r2SCAN+rVV10 with HSE06 band edges run on cubic Ir (110)/cubic La₂O₃ (110) stack (remark: this method failed a lab check: a barrier's change between two metals on one substrate) finished: electron barrier = 2.02 eV, hole barrier = 2.89 eV
r2SCAN+rVV10 with HSE06 band edges run on Cmce BaSiN2(010) on Pmc21 AlGaN2(100) [wurtzite (11-20)] finished: valence offset (film less substrate) = 2.07 eV, conduction offset (film less substrate) = 1.82 eV
a dielectric-dependent hybrid + spin-orbit coupling run on junction between SrSnO₃ and Na₀.₅Ag₀.₅Nb₀.₂₅Sb₀.₇₅O₃ (substrate: AgTaO₃(001)) (remark: this method failed a lab check: barrier for electrons) finished: electron barrier from the first layer into the second = -0.934 eV
r2SCAN+rVV10 run on fcc Ni (100) on top of α-B₆O (011̄2) finished: shortest distance across = 1.91 Å, interface dipole = 0.0486 eV
r2SCAN+rVV10 with HSE06 band edges run on tetragonal ZnSnAs₂ (110)/tetragonal MgF₂ (101), lattice match 2 finished: valence offset (film less substrate) = 5.45 eV, conduction offset (film less substrate) = -3.54 eV
r2SCAN meta-GGA run on La₄CoSn (F4̄3m, cubic) (remark: the magnetic order is undecided) finished: net magnetic moment = 0.0 μB/atom
r2SCAN+rVV10 run on P63mc GaN(10-10) on Pmc21 AlGaN2(010) [wurtzite (10-10)] finished: work of separation = 4.33 J/m², shortest distance across = 1.93 Å, interface dipole = 0.127 eV
r2SCAN+rVV10 run on Mg₃TeO₆ (magnesium orthotellurate) (R3̄, rhombohedral), partner: Ag(111), face: (1 1 0) finished: work of adhesion to Ag(111) by r2SCAN+rVV10 = 0.79 J/m², wetting ratio with Ag(111) by r2SCAN+rVV10 = 0.34, energy of the interface with Ag(111) by r2SCAN+rVV10 = 1.88 J/m²